ILiO6Sr2 (I4/m, No. 87) was studied in DFT-r2SCAN, where its volume equals 12.4 Å³/atom. Hg2SiOF6 (Fd-3m) was studied in DFT-HSE06, where its computed band gap equals 2.92 eV. Within DFT-r2SCAN, the (112) surface of VNiB (vanadium nickel boride) (Pnma, No. 62) (nonmagnetic calculation) is found to have a surface energy of 3.21 J/m2. Within r²SCAN+rVV10, V2SiSe5 (P1) is found to have a computed band gap of 0.00 eV. Within r²SCAN+U, NiCr2ZrO6 (nickel chromium zirconium oxide) (P-1, No. 2) is found to have a largest atomic moment of 2.40 μB, a magnetisation of 0.00 T and a lead of parallel spins over the best other order of -17 meV per magnetic atom. MnAs (manganese arsenide) (P6_3/mmc, No. 194) was studied in DFT-r2SCAN, where its largest atomic moment equals 3.96 μB, its magnetisation equals 1.29 T, its size of the spin polarisation at Fermi level equals 49 % and its lead of parallel spins over the best other order equals 43 meV per magnetic atom. In the lab, MnAs (NiAs type, P63/mmc) shows an ordered moment of 3.4 μB (for Mn). In the lab, MnAs (hexagonal, P63/mmc) shows a saturation magnetisation of 0.842 T. O6Sb2V (P-31m, No. 162) (start: HSE06) was studied in DFT (HSE06), where its band gap of the HSE06 run from which G0W0 starts equals 1.25 eV. ZrMoO5 (zirconium molybdenum oxide) (P-1, No. 2) was studied in r²SCAN+rVV10, where its volume equals 13.6 Å³/atom. Within r²SCAN+rVV10, Hg3BeS4 (mercury beryllium sulfide) (P2/c, No. 13) is found to have a density of 7.09 g/cm³, an energy above competing phases of 95 meV/atom and a cohesive energy of 2.70 eV/atom. Mg4InPSe4 (Pmn21) was studied in r²SCAN+rVV10, where its volume equals 21.4 Å³/atom. Within DFT-r2SCAN, the (112) surface of TiNiGe (titanium nickel germanide) (Pnma, No. 62) (nonmagnetic calculation) is found to have a work function of 4.54 eV. WReB2 (I41md) was studied in DFT-r2SCAN, where its energy of formation equals -0.21 eV/atom. Co3AsP (P1) was studied in r²SCAN+rVV10, where its energy of formation equals -0.20 eV/atom. Within DFT-r2SCAN, the Hf-Ta compound Hf4Ta3 (P6/mmm, No. 191) is found to have an energy of formation of 0.13 eV/atom. Within r²SCAN+rVV10, BC5Sr2 (C2, No. 5) is found to have a density of 3.14 g/cm³, an energy above competing phases of 32 meV/atom, a cohesive energy of 6.29 eV/atom and a states at Fermi level of 0.10 per eV per atom. Nb4P3 (I-43d) was studied in DFT-r2SCAN, where its net moment equals 0.00 μB/atom. AgAuRu2Se5 (silver gold ruthenium selenide) (Pc, No. 7) was studied in r²SCAN+rVV10, where its volume equals 19.0 Å³/atom. Within DFT-r2SCAN, Cu4FeIn8Mn3O20 (Pmm2, No. 25) is found to have a largest atomic moment of 3.66 μB, a magnetisation of 0.00 T and a lead of parallel spins over the best other order of -189 meV per magnetic atom. Within DFT-r2SCAN, the (010) surface of FeB (iron boride) (Cmcm, No. 63) is found to have a work function of 4.43 eV. In the lab, FeB (Pnma) shows a work function of 3.6 eV. PdPtS2 (palladium platinum sulfide) (R-3, No. 148) was studied in DFT-HSE06, where its computed band gap equals 1.21 eV. CCl3Cs4N (Aem2, No. 39) was studied in DFT-r2SCAN, where its bulk modulus equals 17 GPa. Ba2CuTe3 (Cmcm) was studied in DFT-r2SCAN, where its net moment equals 0.00 μB/atom. AlPO4 (Cmcm) was studied in DFT-r2SCAN, where its energy of formation equals -2.81 eV/atom. Experimentally, AlPO4 (α, berlinite) has a formation enthalpy of -1733.8 kJ/mol, or -2.995 eV/atom (298.15 K). Bi3NbO3 (bismuth niobium oxide) (P2_1, No. 4) (nonmagnetic calculation) was studied in r²SCAN+rVV10, where its density equals 8.37 g/cm³, its cohesive energy equals 4.82 eV/atom and its states at Fermi level equals 0.195 per eV per atom. Within DFT-r2SCAN, VCrGaN (vanadium chromium gallium nitride) (P6_3mc, No. 186) is found to have a density of 6.62 g/cm³, an energy above competing phases of 85 meV/atom, a cohesive energy of 4.60 eV/atom and a states at Fermi level of 0.39 per eV per atom. Within DFT-r2SCAN, the (100) surface of Sc-Ti-Co-Pd compound ScTi4Co3Pd12 (P4mm, No. 99) is found to have a surface energy of 2.06 J/m2. Within r²SCAN+rVV10, Y2Sc2ZrP3 (yttrium scandium zirconium phosphide) (P2_1/m, No. 11) is found to have a net moment of 0.00 μB/atom. Within DFT-r2SCAN, the (110) surface of NiTh4N4 (nickel thorium nitride) (P4/nmm, No. 129) (nonmagnetic calculation) is found to have a surface energy of 1.27 J/m2. Within r²SCAN+rVV10, Br6CaCl6Cr3CsRb3 (R-3, No. 148) is found to have a net moment of 0.60 μB/atom. The (010) surface of AlCa3O12Ti3Y (Pc, No. 7) was studied in DFT-r2SCAN, where its surface energy equals 1.34 J/m2. Within DFT-r2SCAN, ordered Ge0.75Si0.25O2 (Cmmm, No. 65) is found to have a volume of 8.9 Å³/atom. LiMnTe2 (lithium manganese telluride) (Pnnm, No. 58) was studied in DFT-r2SCAN, where its volume equals 24.2 Å³/atom.